zinc-blende GaAs in F-43m, vacancy of As next to a vacancy of Ga, charge -1, spin 1/2, about Cs symmetry, nucleus: As with 4 Ga at 2.45 to 2.46 Å, 6.22 Å from the atom with the most spin by DD-PBE0 on HSE06 geometries (remark: this charge is never the stable one; the isotropic part lacks core polarization) → isotropic hyperfine coupling to arsenic-75 35.2 MHz, ⁷⁵As dipolar hyperfine coupling A_dip (A∥ = A_iso + 2A_dip) 5.12 MHz